Computed values

[GGA-PBEsol] BiZr in P2_13, no. 198: bulk modulus = 102 GPa
[PET-OMat-S (machine-learned potential)] Ge2InLa6 in P-62m, no. 189: volume = 30.9 Å³ per atom
[r²SCAN+rVV10] W2N3I3 in Pm (remark: doubtful): density of states within about 0.2 eV of the Fermi level = 0.277 states/eV per atom
[MACE-MPA-0 (machine-learned potential)] Ba2Bi2S7 in Imma, no. 74: energy of formation = -0.75 eV per atom
[DFT-LDA] C4H4FN3O in P2_1/c, no. 14, at 2 GPa: mean electron mass = 3.07 electron masses
[r²SCAN] CrIr2 in Cmcm, no. 63: volume = 13.3 Å³ per atom
[GGA-PBE] Fe3PtSb12 in R-3, no. 148: lattice constant a = 13.07 Å, lattice constant c = 7.994 Å
[DFT-LDA] C11H12FIN4O3 in P1, no. 1, at 2 GPa: hole mass (harmonic mean over directions) = 1.904 m_e
[TPSS] BeCd3S4 in P-43m, no. 215: theoretical band gap = 1.80 eV
[PET-OMat-S (machine-learned potential)] GeSi3Sn2 in P3m1, no. 156, -2% biaxial strain in the (0001) plane: energy relative to the unstrained cell = 7.096 meV/atom, mean in-plane stress, positive in tension = -2.152 GPa
[GGA-PBEsol] Co2CuSn2 in Pmma, no. 51, -0.8% biaxial strain in the (100) plane: volume = 14.7 Å³ per atom
[PET-OMAD-S (machine-learned potential)] Be2P3SbSi2 in C2, no. 5: energy of formation = -0.23 eV per atom
[GGA-PBEsol] BeTe2Zn in P-4m2, no. 115, -1.5% biaxial strain in the (001) plane: energy relative to the unstrained cell = 3.169 meV/atom, mean in-plane stress, positive in tension = -1.335 GPa
[r²SCAN] MnTa5 in Cmmm, no. 65, -3% biaxial strain in the (001) plane: volume = 16.4 Å³ per atom
[MACE-MPA-0 (machine-learned potential)] V3W5 in Im-3m, no. 229, +2.4% uniaxial strain along [111]: volume = 15.2 Å³ per atom
[TASK] Ba2LiNaNb4O12 in I4/mmm, no. 139, at 9 GPa: theoretical band gap = 0.00 eV